Compound & Symmetry & System & Functional & Formation energy [eV] \\
\hline
CaCu₂P₂ & I4/mmm, No. 139 & neutral v_{Cu} defect, relative to the pure elements, supercell of 25 atoms & r²SCAN & -0.3 \\